First-principles data

[HSE] hexagonal InAlS3 in P6_1, No. 169: computed lowest direct bandgap = 3.53 eV
[HSE] tetragonal Be2SiC2 in P-4m2, No. 115: computed lowest direct bandgap = 1.79 eV
[r²SCAN+U] cubic Na3Co(CO3)2Cl in Fd-3, No. 203: ρ_calc = 2.75 g/cc, energy relative to competing phases = -5 meV/atom
[r²SCAN] VRu2B in Cmcm: magnetic moment per atom = 0.00 μ_B/atom